Computed values

| compound | system | functional | remark | result |
|---|---|---|---|---|
| ZrO2/SiO2 on Si(001) | model's 40 O atoms bonded to three Zr in the amorphous ZrO2 in a stack | PBEsol on HSE06 geometries | atoms' shifts narrowly missed their lab check; one small model of the interface; includes this model's interface dipole | average oxygen 1s binding-energy shift without final-state effects, measured from the mean line position inside the amorphous SiO2 on the channel's upper surface -0.12 eV; min. ΔE_B(O 1s) (initial state, relative to mean E_B inside amorphous SiO2 on the channel top surface) -0.49 eV; O 1s initial-state CLS, maximum (ref. mean line inside a-SiO2 on top channel face) 0.34 eV |
| amorphous 3:1:2 indium-gallium-zinc oxide | 13 O atoms (those within 4 Å of the defect) at interstitial H (charge -1; as H on metal; nearest metals In at 1.7 Å, Ga at 1.9 Å, Zn at 2.9 Å, Ga at 3.0 Å and Ga at 3.2 Å) | DFT (r2SCAN) | not checked against measurements; a learned potential made the glass; usually not the lowest form at this charge; without the cell's charged background, about 0.2 eV higher per unit of positive charge | site-averaged initial-state O 1s CLBE shift relative to the same sites without the defect -0.23 eV |
| amorphous InGaZnO4 cooled from the melt at 3 K/ps | 96 O atoms, melt-quench model no. 7, without defects | DFT (r2SCAN) | not checked against measurements; a learned potential made the glass | average initial-state chemical shift in O 1s binding energy for the 5 atoms coordinated to 2 Ga and 1 Zn, with respect to the mean over all oxygen atoms 0.19 eV; average initial-state chemical shift in O 1s binding energy for the 7 atoms coordinated to 1 Ga and 2 Zn, with respect to the mean over all oxygen atoms -0.34 eV; average initial-state chemical shift in O 1s binding energy for the 12 atoms coordinated to 2 In and 1 Ga, with respect to the mean over all oxygen atoms -0.29 eV; initial-state ⟨ΔE_B⟩ for O 1s (5 sites coordinated by 2 In, 1 Ga and 1 Zn, relative to ⟨E_B⟩ of all O sites) 0.02 eV; average initial-state chemical shift in O 1s binding energy for the 5 atoms coordinated to 2 In and 2 Zn, with respect to the mean over all oxygen atoms 0.13 eV; average initial-state chemical shift in O 1s binding energy for the 5 atoms coordinated to 3 In and 1 Ga, with respect to the mean over all oxygen atoms 0.26 eV |
| amorphous 2:1:1 indium-gallium-zinc oxide | 12 non-hydroxyl O atoms (those within 4 Å of the defect) at interstitial H (charge +1; as a hydroxyl; nearest metals In at 2.4 Å, In at 2.5 Å, Ga at 2.6 Å, In at 2.8 Å and In at 3.0 Å) | DFT (r2SCAN) | not checked against measurements; a learned potential made the glass; without the cell's charged background, about 0.2 eV higher per unit of positive charge | site-averaged initial-state O 1s CLBE shift relative to the same sites without the defect 0.14 eV |
| amorphous Al2O3 between W(110) electrodes with 6.2 more O per nm² | model's 4 O atoms bonded to two W and one Al in the amorphous Al2O3 in a stack | PBEsol on r²SCAN geometries | atoms' shifts narrowly missed their lab check; one small model of the interface; the stack has a lower, rebuilt form; the shift's zero is unsure by a few tenths of an eV | mean O 1s initial-state CLS with respect to the average line position 3–5.5 Å from the metal in a-Al2O3 0.15 eV; minimum initial-state contribution to the O 1s binding-energy shift, measured from the mean line 3 to 5.5 Å into the amorphous Al2O3 from the metal 0.00 eV; upper end of the range of initial-state O 1s XPS shifts relative to the mean line 3 to 5.5 Å away from the metal in amorphous Al2O3 0.24 eV |
| a-In-Zn-O (cation ratio In:Zn = 1:3) | 14 O atoms (those within 4 Å of the defect) at an O vacancy holding one H (charge +1; as H on metal; the missing O was bonded to 1 In and 3 Zn; nearest metals Zn at 1.9 Å, Zn at 2.0 Å, In at 2.3 Å, Zn at 2.4 Å and Zn at 3.1 Å) | DFT (r2SCAN) | not checked against measurements; a learned potential made the glass; without the cell's charged background, about 0.2 eV higher per unit of positive charge | site-averaged initial-state O 1s CLBE shift relative to the same sites without the defect 0.15 eV |
| amorphous Al2O3 on bixbyite In2O3(001) | model's 3 O atoms bonded to two Al and one In in the amorphous Al2O3 in a stack | PBEsol on HSE06 geometries | atoms' shifts narrowly missed their lab check; one small model of the interface; includes this model's interface dipole | mean initial-state O 1s binding-energy shift (relative to the mean line inside the bixbyite In2O3) -0.70 eV; lowest initial-state O 1s binding-energy shift (relative to the mean line inside the bixbyite In2O3) -0.83 eV; highest initial-state O 1s binding-energy shift (relative to the mean line inside the bixbyite In2O3) -0.57 eV |
| a-In-Ga-O (cation ratio In:Ga = 2:1) | 11 O atoms (those within 4 Å of the defect) at interstitial H (charge -1; as H on metal; nearest metals In at 1.9 Å, In at 1.9 Å, In at 2.8 Å, In at 3.0 Å and In at 3.3 Å) | DFT (r2SCAN) | not checked against measurements; a learned potential made the glass; usually not the lowest form at this charge; includes a lasting rearrangement of the glass; without the cell's charged background, about 0.2 eV higher per unit of positive charge | site-averaged initial-state O 1s CLBE shift relative to the same sites without the defect -0.17 eV |
| amorphous In-Ga-Zn oxide (In:Ga:Zn = 10:1:1) | 10 non-hydroxyl O atoms (those within 4 Å of the defect) at interstitial H (charge -1; as a hydroxyl; nearest metals Zn at 2.5 Å, In at 2.6 Å, In at 2.6 Å, In at 3.0 Å and In at 3.3 Å) | DFT (r2SCAN) | not checked against measurements; a learned potential made the glass; it may ionize in a larger cell; metals trap two of the electrons, and in HSE06 such forms are almost never as stable as charge +1; without the cell's charged background, about 0.2 eV higher per unit of positive charge | site-averaged initial-state O 1s CLBE shift relative to the same sites without the defect -0.06 eV |
| a-In-Ga-O (cation ratio In:Ga = 1:1) | 13 non-hydroxyl O atoms (those within 4 Å of the defect) at interstitial H (charge +1; as a hydroxyl; nearest metals Ga at 2.4 Å, In at 2.7 Å, In at 2.8 Å, Ga at 3.1 Å and Ga at 3.3 Å) | DFT (r2SCAN) | not checked against measurements; a learned potential made the glass; without the cell's charged background, about 0.2 eV higher per unit of positive charge | site-averaged initial-state O 1s CLBE shift relative to the same sites without the defect 0.08 eV |
| amorphous In2O3 | 11 O atoms (those within 4 Å of the defect) at interstitial H (charge -1; as H on metal; nearest metals In at 1.9 Å, In at 2.0 Å, In at 2.8 Å, In at 2.8 Å and In at 3.1 Å) | DFT (r2SCAN) | not checked against measurements; a learned potential made the glass; usually not the lowest form at this charge; includes a lasting rearrangement of the glass; without the cell's charged background, about 0.2 eV higher per unit of positive charge | site-averaged initial-state O 1s CLBE shift relative to the same sites without the defect -0.20 eV |
| amorphous In-Ga-Zn oxide (In:Ga:Zn = 1:3:6) | 11 non-hydroxyl O atoms (those within 4 Å of the defect) at interstitial H (charge +1; as a hydroxyl; nearest metals Ga at 2.4 Å, Zn at 2.6 Å, Zn at 2.7 Å, Zn at 2.8 Å and Ga at 3.2 Å) | DFT (r2SCAN) | not checked against measurements; a learned potential made the glass; without the cell's charged background, about 0.2 eV higher per unit of positive charge | site-averaged initial-state O 1s CLBE shift relative to the same sites without the defect 0.07 eV |
| amorphous In-Ga-Zn oxide (In:Ga:Zn = 2:3:1) | 12 O atoms (those within 4 Å of the defect) at an O vacancy holding one H (charge +1; as H on metal; the missing O was bonded to 1 In and 2 Ga; nearest metals Ga at 1.7 Å, In at 2.0 Å, Ga at 2.8 Å, Ga at 2.9 Å and Ga at 3.3 Å) | DFT (r2SCAN) | not checked against measurements; a learned potential made the glass; without the cell's charged background, about 0.2 eV higher per unit of positive charge | site-averaged initial-state O 1s CLBE shift relative to the same sites without the defect -0.10 eV |
| amorphous InGaZn4O7 with an amorphous HfO2 overlayer | model's 2 O atoms bonded to three Zn in the amorphous InGaZn4O7 in a stack | PBEsol on HSE06 geometries | atoms' shifts narrowly missed their lab check; one small model of the interface | average initial-state binding-energy shift ΔE_B of the O 1s level from its mean in the interior of the amorphous InGaZn4O7 -0.37 eV; lowest initial-state O 1s BE shift with respect to the average line position inside the a-InGaZn4O7 -0.55 eV; O 1s ΔBE_max (initial state, vs. a-InGaZn4O7 interior mean) -0.19 eV |
| a-In-Ga-O (cation ratio In:Ga = 1:5) | 13 O atoms (those within 4 Å of the defect) at an O vacancy (charge +2; the missing O was bonded to 3 Ga; nearest metals Ga at 1.7 Å, Ga at 2.1 Å, Ga at 2.2 Å, Ga at 2.4 Å and Ga at 3.2 Å) | DFT (r2SCAN) | not checked against measurements; a learned potential made the glass; without the cell's charged background, about 0.2 eV higher per unit of positive charge | site-averaged initial-state O 1s CLBE shift relative to the same sites without the defect 0.32 eV |
| amorphous Ga2O3 | 23 non-hydroxyl O atoms (those within 4 Å of the defect) at an O vacancy holding two H (charge +2; as one H on metal and a hydroxyl; the missing O was bonded to 3 Ga; nearest metals Ga at 1.8 Å, Ga at 1.9 Å, Ga at 2.2 Å, Ga at 2.8 Å and Ga at 2.9 Å) | DFT (r2SCAN) | not checked against measurements; a learned potential made the glass; without the cell's charged background, about 0.2 eV higher per unit of positive charge | site-averaged initial-state O 1s CLBE shift relative to the same sites without the defect 0.26 eV |